## La4Ba2As3N2 [I4/mmm]
TASK results
density of states within about 0.4 eV of the Fermi level: 0.223 states/eV per atom

## NiPtNb2 [P4/mmm]
r2SCAN+rVV10 results
density of states within about 0.4 eV of the Fermi level: 0.687 states/eV per atom

## NiRhP [P4/nmm], aluminum-on-nickel substitution (Al_{Ni}), 1 of 8 replaced
mTASK results
density of states within about 0.4 eV of the Fermi level: 0.291 states/eV per atom

## Ba2Pd6SnP [R-3m], neutral Pd vacancy, 30-atom cell
GGA-PBEsol results
remark: doubtful: the average over energy may be far from the value at the Fermi level itself, and can even change the other way
density of states within about 0.4 eV of the Fermi level: 0.410 states/eV per atom

## Ag3Pt [Pm-3m], zinc-on-platinum substitution (Zn_{Pt}), 1 of 8 replaced
LDA results
density of states within about 0.4 eV of the Fermi level: 0.289 states/eV per atom

## AlRu2Nb2 [C2/m]
optB88-vdW results
density of states within about 0.4 eV of the Fermi level: 0.855 states/eV per atom

## Zr5Sb3P [P63/mcm]
r2SCAN+SOC results
density of states within about 0.4 eV of the Fermi level: 0.539 states/eV per atom

## Pd4Sc5Si6 [Immm], silver-on-palladium substitution (Ag_{Pd}), with 8.33% silver
r²SCAN results
density of states within about 0.4 eV of the Fermi level: 0.295 states/eV per atom

## ordered Zr0.5Ti0.5As [R3m], neutral titanium vacancy (V_{Ti}), periodic cell with 28 atoms
r²SCAN results
density of states within about 0.4 eV of the Fermi level: 0.421 states/eV per atom

## CoSbS [P21/c]
GGA-PBEsol results
remark: doubtful: the average over energy may be far from the value at the Fermi level itself, and can even change the other way
density of states within about 0.4 eV of the Fermi level: 0.294 states/eV per atom

## ZrHf3N [Pm-3m], phosphorus-on-nitrogen substitution (P_{N}), 1 of 8 replaced
HSE results
density of states within about 0.4 eV of the Fermi level: 0.668 states/eV per atom

## Pt2TiSSe5 [P3m1], neutral platinum vacancy (V_{Pt}) (next to 6 Se), periodic cell with 36 atoms
optPBE-vdW results
density of states within about 0.4 eV of the Fermi level: 0.317 states/eV per atom

## TiNb3C2N2 [I4/mmm]
HSE results
density of states within about 0.4 eV of the Fermi level: 0.331 states/eV per atom

## IrNiGe2Si2 [R-3m], Bi substituting for Ge, 1 in 8
HISS results
density of states within about 0.4 eV of the Fermi level: 0.179 states/eV per atom

## GaZnHf4 [P4/mcc]
r2SCAN+SOC results
density of states within about 0.4 eV of the Fermi level: 1.035 states/eV per atom

## Zr4Ta2Si3C2 [C2]
GGA-PBEsol results
density of states within about 0.4 eV of the Fermi level: 0.433 states/eV per atom
shear modulus (Hill average): 48.36 GPa
Young's modulus (Hill average): 129.1 GPa
energy of mixing from Zr4Ta2C5 and Zr4Ta2Si5 in the C2/m structure: 195.6 meV/atom
Poisson's ratio (Hill average): 0.335
longitudinal speed of sound in a polycrystal: 5.051 km/s

## Hf6GeAs2 [P31m], niobium-on-hafnium substitution (Nb_{Hf}) (12-fold site), 1 of 18 replaced
GGA-PBEsol results
density of states within about 0.4 eV of the Fermi level: 0.543 states/eV per atom

## Zn3Cu4 [C2/m]
WC results
density of states within about 0.4 eV of the Fermi level: 0.265 states/eV per atom

## Ga6Co5 [Immm]
GGA-PBEsol results
density of states within about 0.4 eV of the Fermi level: 0.534 states/eV per atom
shear modulus (Hill average): 86.54 GPa
Young's modulus (Hill average): 223.4 GPa
Poisson's ratio (Hill average): 0.291
longitudinal speed of sound in a polycrystal: 5.763 km/s
transverse speed of sound in a polycrystal: 3.130 km/s

## CaMg5InGa [C2/c]
HSE results
density of states within about 0.4 eV of the Fermi level: 0.283 states/eV per atom

## τ4-Al3FeSi2 [Pbcn], antimony-on-silicon substitution (Sb_{Si}), 1 of 8 replaced
HSE results
density of states within about 0.4 eV of the Fermi level: 0.180 states/eV per atom

## Sc2Ir2O7 [Fd-3m], Bi substituting for Ir, 1 in 8
HSE results
density of states within about 0.4 eV of the Fermi level: 0.109 states/eV per atom

## AgSrSi [I-4m2], gold-on-silver substitution (Au_{Ag}), 1 of 10 replaced
GGA-PBEsol results
density of states within about 0.4 eV of the Fermi level: 0.538 states/eV per atom

## In2S [R-3m]
MS0 results
density of states within about 0.4 eV of the Fermi level: 0.313 states/eV per atom

## Sc3Zr3FeBi2 [P-62m], neutral Sc-on-Zr antisite, 27-atom cell
optB88-vdW results
remark: doubtful: the cells may differ in a second way, such as a distortion that only some of them made, so their differences needn't come from the stated change
density of states within about 0.4 eV of the Fermi level: 1.046 states/eV per atom

## Pd3Ru3Ta2 [Pmmm], silver-on-palladium substitution (Ag_{Pd}) (next to 2 Pd, 6 Ru and 4 Ta), 1 of 12 replaced
GGA-PBEsol results
density of states within about 0.4 eV of the Fermi level: 0.724 states/eV per atom

## Nb2ZrHfN4 [P-6m2]
r²SCAN results
density of states within about 0.4 eV of the Fermi level: 0.363 states/eV per atom

## Ti2VS4Te2 [C2/m]
r2SCAN+D3(BJ) results
density of states within about 0.4 eV of the Fermi level: 0.377 states/eV per atom
spin polarisation near the Fermi level: 42.13 %
largest spin moment on one atom: 1.703 μB

## Cu2GeTe3 [Cm], Si substituting for Te (next to 2 Cu and 2 Ge), 1 in 15
r²SCAN results
density of states within about 0.4 eV of the Fermi level: 0.256 states/eV per atom

## SnSc8Sb5 [I-4]
GGA-PBEsol results
density of states within about 0.4 eV of the Fermi level: 0.916 states/eV per atom

## Mo2PrSi2C [P4/mmm]
GGA-PBEsol results
density of states within about 0.4 eV of the Fermi level: 0.535 states/eV per atom

## Sc3SnO [Pm-3m], neutral Sc vacancy, 35-atom cell
HSE results
density of states within about 0.4 eV of the Fermi level: 0.719 states/eV per atom